a-SiO$_{2}$ slab carrying 1.4 free OH per nm² of surface, etch step (*O)3Si(OH) + HF(g) + H2O(g) → (*O)2SiF(OH) + *OH + H2O(g) (HF breaking the Si-O back bond, with H2O as the proton's relay), at the silicon atom originally bound to oxygen at 1.62, 1.64, 1.64 and 1.66 Å, with the 1.66 Å bond being cleaved, 1.45 nm² slab model; HSE06-D3(BJ)//r2SCAN+rVV10 (remark: not checked against measurements; one patch of a glass that a learned potential made; one site of one small amorphous model; the surface is metastable, as it has a lower form); coadsorption energy E$_{coads}$ of both reactant molecules (negative = bound) -1.16 eV; ΔE (separated reactants → separated products) -2.13 eV; reaction energy E$_{rxn}$ (separated reactants to separated products, best of the sites sampled) -2.21 eV; final-state energy relative to the separated reactants (products still adsorbed) -2.75 eV; desorption energy of the gas-phase product 0.61 eV